Computed values

the gas-phase dissociative electron attachment e⁻ + Si2Me6 → SiMe2(SiMe3) + CH3⁻ was studied in PBE0-D3(BJ)//ωB97X-D3(BJ) (remark: not checked against measurements), where its thermodynamic threshold (T = 0 K) equals 3.67 eV.

The reaction [C2H3O2]* + MoO2Cl2 → Cl* + [C2H3O2]MoO2Cl* at a full inhibitor layer of acetic acid (bound by AcOH → C2H3O2* + ½ H2; 7.6 per nm²), less one molecule per cell, on bare Ru(0001) slab (1.57 nm² periodic slab model) was studied in r2SCAN+rVV10 (remark: not checked against measurements; the top may be a constrained point on the way into the layer), where its ΔE‡ relative to the separated reactants equals -0.61 eV.

Within DFT-r2SCAN, an In atom (bonded to 5 O at 2.03 to 2.21 Å) in amorphous oxide of In and Zn in the atomic ratio 1:1 (melt-quench model no. 3, without defects) (remark: such values missed their lab check, which had only other elements; a learned potential made the glass) is found to have a C_Q(¹¹⁵In) of -118 MHz and a ηQ of 0.23.

Within LAK on r2SCAN geometries, an O atom (bonded to 1 In and 3 Zn; to 2 In and 3 Zn without the defect; 3.09 Å from the defect) at an O vacancy (charge 0; the missing O was bonded to 3 In; nearest metals In at 1.8 Å, In at 1.9 Å, In at 2.3 Å, Zn at 3.1 Å and Zn at 3.2 Å) in amorphous oxide of In and Zn in the atomic ratio 1:5 (remark: such values missed their lab check; a learned potential made the glass) is found to have a ¹⁷O quadrupolar coupling constant C_Q of 3.77 MHz.